Q: What does ωB97M-V//ωB97X-D3(BJ) give for the Pt(CH$_{3}$O)F$_{5}$···CH$_{3}$OH precursor complex on the gas-phase protolysis pathway to Pt(CH$_{3}$O)$_{2}$F$_{4}$ + HF (in the S = 1 spin state) (remark: not checked against measurements; a species has a lower, rearranged form; strong spin-orbit coupling is left out)?
A: The H$_{rel}$ (298 K, separated reactants as zero) is -119.1 kJ/mol.

Task: estimate the ωB97M-V//ωB97X-D3(BJ) result for the product-side complex on the gas-phase ligand-exchange pathway from WH$_{3}$F$_{3}$ + SiH$_{4}$ to WH$_{4}$F$_{2}$ + SiH$_{3}$F (spin multiplicity 1) (remark: not checked against measurements).
Answer: H$_{rel}$ (298 K, separated reactants as zero) -13.2 kJ/mol